Calculated properties

| Formula | Symmetry | Functional | net magnetization [μ_B/atom] |
|---|---|---|---|
| LaGdCl₃ | C2/m | r²SCAN+rVV10 | 0.0 |